low-density amorphous InGaZnO$_4$ (5.53 g/cm³), O atom (bonded to 2 In, 1 Ga and 1 Zn; 3.98 Å from the defect) at interstitial H (charge +1; as a hydroxyl; nearest metals Ga at 2.3 Å, In at 2.8 Å, In at 2.9 Å, In at 3.2 Å and In at 3.3 Å) | HSE06 on r2SCAN geometries (remark: such values missed their lab check; a learned potential made the glass) | quadrupole coupling C_Q of ¹⁷O -2.18 MHz